Simulation summary

Ba2SrZn2P4 (C2/m) | LAK | ρ_calc: 4.44 g/cm³ | formation energy with respect to competing phases: 12 meV/atom